Calculated properties

* Si (Fd-3m), ordered alloy with Ge on 1 of 8 Si sites, neutral Si7Ge cell of symmetry P-43m, in shear on (111) along [11-2], other stresses relaxed: r2SCAN meta-GGA ΔV/V_0 at shear strain γ = 42% -6.2 %, ΔV/V_0 at shear strain γ = 45.5% -7.5 %
* GaAs (F-43m), in tension along [100], other stresses relaxed: r2SCAN meta-GGA volumetric strain at a tensile strain of 30% 17.2 %, volumetric strain at a tensile strain of 32.5% 18.3 %, volumetric strain at a tensile strain of 35% 18.8 %
* W (Im-3m), under a constant hydrostatic pressure of 4 GPa, in tension along [100], other stresses relaxed, stress and strain counted from the hydrostatic state: r2SCAN meta-GGA volumetric strain at a tensile strain of 15% 5.0 %, volumetric strain at a tensile strain of 17.5% 5.3 %, volumetric strain at a tensile strain of 20% 5.2 %
* BN (F-43m), [100] tensile deformation with full transverse and shear relaxation: r2SCAN meta-GGA volumetric strain at a tensile strain of 15% 12.0 %, volumetric strain at a tensile strain of 17.5% 14.4 %, volumetric strain at a tensile strain of 20% 17.0 %, volumetric strain at a tensile strain of 22.5% 19.7 %, volumetric strain at a tensile strain of 25% 22.7 %
* Ta (Im-3m), under [111] uniaxial compressive stress: r2SCAN meta-GGA (remark: past the first instability in r2SCAN) ΔV/V_0 at a compressive strain of 10% -2.4 %, ΔV/V_0 at a compressive strain of 12% -3.0 %, ΔV/V_0 at a compressive strain of 14% -4.0 %, ΔV/V_0 at a compressive strain of 16% -5.1 %, ΔV/V_0 at a compressive strain of 18% -6.0 %, ΔV/V_0 at a compressive strain of 20% -7.3 %
* InP (F-43m), under uniaxial strain perpendicular to (110), in-plane lattice parameters fixed: r2SCAN meta-GGA volumetric strain at a tensile strain of 18% 18.0 %, volumetric strain at a tensile strain of 21% 21.0 %, volumetric strain at a tensile strain of 24% 24.0 %, volumetric strain at a tensile strain of 27% 27.0 %, volumetric strain at a tensile strain of 30% 30.0 %
* WSi2 (I4/mmm), C11b structure, in tension along [001], other stresses relaxed: r2SCAN meta-GGA (remark: past the first instability in r2SCAN) volumetric strain at a tensile strain of 10% 6.6 %, volumetric strain at a tensile strain of 12.5% 8.2 %, volumetric strain at a tensile strain of 15% 9.8 %, volumetric strain at a tensile strain of 17.5% 11.6 %, volumetric strain at a tensile strain of 20% 13.4 %
* AlN (P63mc), ordered alloy with Mg substituting for 1 of 8 Al atoms, B4 parent lattice, cell formula Al7MgN8, cell symmetry P3m1, total charge 0, tensile axis [0001], uniaxial stress conditions: r2SCAN meta-GGA volumetric strain at a tensile strain of 1% 0.5 %, volumetric strain at a tensile strain of 2.5% 1.4 %, volumetric strain at a tensile strain of 5% 3.0 %, volumetric strain at a tensile strain of 7.5% 4.7 %, volumetric strain at a tensile strain of 10% 6.7 %, volumetric strain at a tensile strain of 12.5% 8.8 %
* Ir (Fm-3m), sheared along [110] on (001), cell otherwise free to relax: r2SCAN meta-GGA (remark: past the first instability in r2SCAN) ΔV/V_0 at shear strain γ = 10.5% 1.2 %, ΔV/V_0 at shear strain γ = 14% 2.0 %, ΔV/V_0 at shear strain γ = 17.5% 3.0 %, ΔV/V_0 at shear strain γ = 21% 4.0 %
* Rh (Fm-3m), under a constant hydrostatic pressure of 8 GPa, in tension along [111], other stresses relaxed, stress and strain counted from the hydrostatic state: r2SCAN meta-GGA (remark: run without spin, though a magnetic state lies lower at the highest stress) volumetric strain at a tensile strain of 1% 0.6 %, volumetric strain at a tensile strain of 2.5% 1.5 %, volumetric strain at a tensile strain of 5% 3.0 %, volumetric strain at a tensile strain of 7.5% 4.6 %
* GaN (P63mc), wurtzite structure, in tension along [0001], other stresses relaxed: r2SCAN meta-GGA volumetric strain at a tensile strain of 13.4% 10.5 %, volumetric strain at a tensile strain of 15% 12.3 %, volumetric strain at a tensile strain of 17.5% 15.6 %
* LiNbO3 (R3c), structure type LiNbO3, shear plane (11-20), shear direction [1-100], other σ_ij = 0: r2SCAN meta-GGA ΔV/V_0 at shear strain γ = 1.4% 0.0 %, ΔV/V_0 at shear strain γ = 3.5% 0.1 %, ΔV/V_0 at shear strain γ = 7% 0.3 %, ΔV/V_0 at shear strain γ = 10.5% 0.8 %, ΔV/V_0 at shear strain γ = 14% 1.5 %, ΔV/V_0 at shear strain γ = 15.8% 2.0 %